Ru [P63/mmc], Cr on Ru's site at the prismatic ⟨a⟩ edge dislocation, Burgers vector 1/3⟨11-20⟩, line along [0001], glide plane (1-100), one defect per 8.5 Å of line; DFT (PBEsol); nearest-neighbor distance of Cr at the dislocation core: 2.46 Å; Löwdin charge on Cr at the dislocation core: 0.35 e; distance from the dislocation core center to the most stable site: 1.6 Å; percentage excess in Voronoi volume at its preferred site in the pristine core: -4.3 %
Fe [No. 229], Cr on Fe's site at the 1/2⟨111⟩ screw dislocation, slip vector 1/2⟨111⟩, line sense along ⟨111⟩, one defect per 7.4 Å of dislocation length; RPBE; d_NN(Cr) in the bulk: 2.48 Å; q_Löwdin(Cr), bulk: 0.22 e
Ti [P63/mmc], Cr on Ti's site at the prismatic ⟨a⟩ edge dislocation, Burgers vector 1/3⟨11-20⟩, line along [0001], glide plane (1-100), one defect per 9.2 Å of line; DFT (PBEsol); d_NN(Cr) in the bulk: 2.79 Å; q_Löwdin(Cr), bulk: 0.21 e; local magnetic moment of Cr in the bulk host (Hirshfeld partitioning): 1.98 μ_B
W [No. 229], Cr on W's site at the 1/2⟨111⟩ screw dislocation, slip vector 1/2⟨111⟩, line sense along ⟨111⟩, one defect per 8.2 Å of dislocation length; DFT (PBEsol); nearest-neighbor distance of Cr at the dislocation core: 2.61 Å; Löwdin charge on Cr at the dislocation core: 0.33 e; distance from the dislocation core center to the most stable site: 1.5 Å; percentage excess in Voronoi volume at its preferred site in the pristine core: 3.4 %
RuAl [Pm-3m], Cr on Ru's site at the antiphase boundary on (110), with a shift of 1/2[1-11], after sliding sideways from the ideal structure; DFT (r2SCAN); distance between chromium and its closest atom, for Cr on the site nearest the fault plane: 2.587 Å; d_NN(Cr) far from the fault: 2.659 Å; defect relaxation volume away from the fault, in the bulk-like region: 2.1 Å³